Q: What does TASK give for Mg on In's site with added H near the interface of amorphous Al2O3 on amorphous In3GaZn2O8 (2.4 Å into the amorphous In3GaZn2O8 from interface 1) (remark: one site in one model; shallow levels aren't counted)?
A: The lowest-formation-energy charge state across the whole amorphous In3GaZn2O8 band gap is 0.00 e.